DFT results

Calculations on interstitial C near the interface of nitrided SiO$_2$ on 4H-SiC(11$\bar{2}$0) (2.3 Å into the 4H-SiC from interface 2, bonded to 1 C + 1 N + 1 Si at charge +2, bonded to 4 Si at charge -1) with TASK (remark: one site in one model; the defect moves or rebonds away from this site; its depth differs with its charge; the same calculation in HSE06 missed its lab check) yield an E$_t$ − E$_v$ (0/-1), 4H-SiC of 2.75 eV.